Calculated properties

Task: estimate the r2SCAN meta-GGA result for AsPu5S4 (#87).
Answer: magnetic moment 2.80 μB/atom